With r2SCAN on HSE06 geometries, we obtain for Zn on Al's site next to interstitial H in wurtzite AlN (P63mc) (charge +1, spin 1/2, about Cs symmetry, nucleus: N with 3 Al at 1.90 to 1.94 Å and 1 Zn at 2.04 Å, with the most spin) (remark: in a test radical the isotropic part was over 25% off the all-electron value) a ¹⁴N isotropic hyperfine coupling constant of 22.3 MHz and a ¹⁴N anisotropic hyperfine constant b (A∥ = a + 2b) of 19.4 MHz.